First-principles data

* Ti7C6 [#148], element: C, temperature: 2000, vacancies: 0: PET-MAD, by classical dynamics (remark: an upper limit) log10 of C's tracer diffusion coefficient (or its upper limit) at 2000 K in the perfect crystal, in dynamics under a universal potential -8.07 cm²/s